First-principles data

formula; system; functional; remark; result
one additional O atom incorporated in an amorphous Ni₆₀Nb₄₀ matrix; in one cell, at the most stable site, with nearby atoms Ni 2.03, Nb 2.07, Nb 2.14, Nb 2.15, Nb 2.15 Å away, without zero-point energy; r2SCAN meta-GGA; "not checked against measurements; a learned potential made the glass"; energy change per atom on dissolving from triplet O₂ gas into the most stable site -3.35 eV
amorphous InGaZnO₄ with a surface OH density of 6.9 nm⁻²; "band of the bend of OH bonded to two Zn (mixed with the twist of SiH2 bonded to two O; torsion of OH bonded to Si; the higher in wavenumber of 2 such; one mode per cell) at the reacting site after the step O-SiH2(NEt2)* + H2O → O-SiH2(OH)* + HNEt2 (earlier: SiH2(NEt2)2 binds at O-H and loses NEt2 as HNEt2), cell covering 1.2 square nanometres"; r2SCAN+rVV10; "not checked against measurements; one small patch, and a learned potential made the glass; the product may have lower forms"; out-of-plane IR intensity per cell 3.0 km/mol